Simulation summary

At the r²SCAN+rVV10 level, a bilayer of GaSe-type GaInS2 (S-Ga-In-S from the bottom) on GaSe with its upper layer shifted 7/12 of the cell's long diagonal from AbbA AccA stacking (sites lettered from the bottom, anions in capitals, strained to a common lattice, AbbA BaaB is at 1/3) (remark: not checked against measurements) shows a relative stacking energy (reference: AbbA BaaB) of 9.80 meV per unit cell, a spacing of the atomic planes bounding the van der Waals gap of 3.277 Å and an electrostatic potential offset between vacuum plateaus (top minus bottom) of -391.0 mV. At the r²SCAN+rVV10 level, a bilayer of GaSe-type In2SeTe (Te-In-In-Se from the bottom) on GaSe-type In2SeTe (Se-In-In-Te from the bottom) in AbbA AccA stacking (sites lettered from the bottom, anions in capitals) (remark: not checked against measurements) shows a relative stacking energy (reference: AbbA BaaB) of 90.22 meV per unit cell and a spacing of the atomic planes bounding the van der Waals gap of 4.205 Å. At the r²SCAN+rVV10 level, a bilayer of GaSe-type Ga2SSe (Se-Ga-Ga-S from the bottom) on GaS midway between AbbA BaaB and AbbA CbbC stacking (sites lettered from the bottom, anions in capitals, strained to a common lattice) (remark: not checked against measurements) shows a relative stacking energy (reference: AbbA BaaB) of 13.99 meV per unit cell, a spacing of the atomic planes bounding the van der Waals gap of 3.390 Å and an electrostatic potential offset between vacuum plateaus (top minus bottom) of -213.8 mV.